DFT results

According to DFT-r2SCAN, an Ir interstitial (Ir_i) in wurtzite GaN (q = -1) (remark: such values missed their lab check) has an initial-state E_B(defective) − E_B(pristine) for N 1s, averaged over 2 atoms 3.5 Å from the defect center of -0.26 eV.

At the DFT-r2SCAN level, the B-C pair (BSi–CN) in sinoite (Si2N2O) (q = 0) (remark: such values missed their lab check) shows a defect-induced change in the 1s binding energy of one nitrogen atom 3.7 Å from the center of the defect (initial-state model, relative to the perfect crystal) of 0.12 eV and a defect-induced change in the 1s binding energy of one nitrogen atom 3.9 Å from the center of the defect (initial-state model, relative to the perfect crystal) of -0.28 eV.